compound  space group  functional  calculated minimum direct band gap [eV]
LiAgS  Cmme  rSCAN  2.654
Ca₄OS₃  Pmn2₁, orthorhombic  DFT (LDA)  2.671